{"formula": "Mg3CdGe8", "sg": "R-3m", "xc": "PBEsol+D3(BJ)", "remark": "doubtful: it includes the strain energy of another functional's geometry", "energy of mixing from MgGe2 and CdGe2 in the R-3m structure [meV/atom]": 5.203}